Simulation summary

Q: What does SevenNet-l3i5+D3(BJ) (machine-learned potential) give for cubic cesium cadmium chloride (-1.5% (001) biaxial strain)?
A: The strain energy is 2.642 meV atom⁻¹ and the average in-plane normal stress (+ tensile, − compressive) is -0.997 GPa.

Q: What does DFT-PBEsol give for Ga4Br7 (space group R-3m)?
A: The me* is 0.46 m_0.

Q: What does DFT-PBEsol give for Sr₂TiSnO₆ (space group P4/mmm)?
A: The computed minimum direct band gap is 2.320 eV.

Task: estimate the MACE-MPA-0 (machine-learned potential) result for MnCoTi₂O₆ (space group R3) (remark: not the ground state).
Answer: V/N 11 Å3/atom

Task: estimate the DFT-PBE result for RuCoPdNi (space group Pmmm).
Answer: unit-cell edge length a 3.537 Å, b-axis length 3.774 Å, lattice parameter c 3.888 Å, D_calc 10.40 g/cm³, average nearest-neighbor distance ⟨dNN⟩ 2.586 Å and shortest Ni–neighbor distance in the first coordination shell 2.586 Å

Task: estimate the DFT-PBEsol result for HfNbCrN₃ (space group P3m1).
Answer: total magnetic moment per atom 0.4 μB per atom

Task: estimate the SevenNet-0 (machine-learned potential) result for Ru₃Rh₂Al₅ (space group P4/mmm) (-1% (100) biaxial strain).
Answer: V/N 13 Å3/atom

Q: What does PET-OMat-S (machine-learned potential) give for Ag₃In (space group P-3m1) (+2.4% (0001) biaxial strain)?
A: The frequency of the lowest Γ-point optical mode (negative values denote imaginary frequencies) is 51.47 cm^-1.